Within PBEsol on HSE06 geometries, substitutional C on the O site paired with substitutional Ga on the Zr site in monoclinic ZrO₂ (space group P2₁/c, No. 14) (charge 0, spin 1/2, on the O site with 3 Zr at a mean 2.09 Å, about C1 symmetry, nucleus: Zr with 7 O at 2.04 to 2.35 Å, 3.32 Å from the atom with the most spin) (remark: this charge is never the stable one; the isotropic part lacks core polarization) is found to have a b(⁹¹Zr) (axial hf coupling, A∥ = a + 2b) of -1.81 MHz.
Within r2SCAN on HSE06 geometries, substitutional W on the Hf site paired with an O monovacancy in ordered Hf₀.₅Zr₀.₅O₂ (space group Pc, No. 7) (polar orthorhombic phase, Hf and Zr in alternate (001) planes, charge +1, spin 1/2, on the O site with 2 Hf and 2 Zr at a mean 2.19 Å, about C1 symmetry, nucleus: Zr with 6 O at 2.03 to 2.34 Å, 3.35 Å from the atom with the most spin) (remark: hardly checked against measurements for such a metal; the isotropic part lacks core polarization; in a test radical the isotropic part was over 25% off the all-electron value) is found to have a b(⁹¹Zr) (axial hf coupling, A∥ = a + 2b) of 0.92 MHz.
Substitutional N on the O site paired with substitutional Zr on the La site in hexagonal La₂O₃ (charge +3, spin 1/2, on the O site with 4 La at a mean 2.39 Å, about C1 symmetry, nucleus: Zr with 5 O at 2.08 to 2.17 Å and 1 N at 2.25 Å, part of the defect, 2.25 Å from the atom with the most spin) was studied in PBEsol on HSE06 geometries (remark: the isotropic part lacks core polarization), where its b(⁹¹Zr) (axial hf coupling, A∥ = a + 2b) equals -1.93 MHz.
Within PBEsol on HSE06 geometries, substitutional P on the Si site in ZrSiO₄ (space group I4₁/amd, No. 141) (charge 0, spin 1/2, about Cs symmetry, nucleus: Zr with 8 O at 2.19 to 2.33 Å, with the most spin) (remark: hardly checked against measurements for such a metal; this charge is never the stable one; not a gapped ground state in this method; the orbital term is left out, and may be large; the isotropic part lacks core polarization) is found to have a b(⁹¹Zr) (axial hf coupling, A∥ = a + 2b) of 17.7 MHz.